Within DFT (r2SCAN), Lu₂(CN₂)₃ in C2/m, #12 is found to have a G of 23 GPa and a tensile modulus of 63 GPa.

Within hybrid DFT (HSE06), BaCuSF in P4/nmm, #129 is found to have a volume per atom of 19.2 Å³ per atom.

In the lab, KO2 (I4/mmm) shows a formation enthalpy of -68 kcal/mol (298 K). KO₂ in Immm, #71 was studied in DFT (r2SCAN), where its heat of formation equals -0.95 eV atom⁻¹.

Li₉In₂N₅ in P-1, #2 was studied in DFT (r2SCAN), where its heat of formation equals -0.39 eV atom⁻¹.

the (0001) Mg₂MnN₂ surface in P-3m1, #164 was studied in r²SCAN+rVV10, where its vacuum work function equals 2.41 eV.

LiMn₁₄S₁₄I in I-4, #82 was studied in hybrid DFT (HSE06), where its density ρ equals 3.30 g/cm³ and its ΔE vs. competing phases equals 39 meV/atom.

Within DFT (r2SCAN), H at an interstitial site in Co₂₁Ge₂B₆ in Fm-3m, #225 is found to have a H–host binding energy for a single guest atom of -0.55 eV and an effective volume of one added hydrogen atom of 1.8 Å³.

Within DFT (r2SCAN), SrAu₄Zn₂ in I4/mmm, #139 is found to have a density ρ of 12.51 g/cm³, a ΔE vs. competing phases of 31 meV/atom, a cohesive energy Ec of 3.11 eV atom⁻¹ and a density of states at the Fermi energy of 0.25 per eV per atom.

The (010) surface of CaCoSi2 in Cmcm (another cut, no spin) was studied in DFT (r2SCAN), where its surface formation energy equals 1.24 J m⁻².

Zr₅Sb₄ in P6₃/mcm, #193 was studied in DFT-PBEsol, where its volume per atom equals 21.5 Å³ per atom.

Hf₃BeSi₂Te in Cmcm, #63 was studied in r²SCAN+rVV10, where its heat of formation equals -0.83 eV atom⁻¹.

BaMgZnSe3 in Cmcm was studied in hybrid DFT (HSE06), where its calculated minimum direct band gap equals 2.96 eV.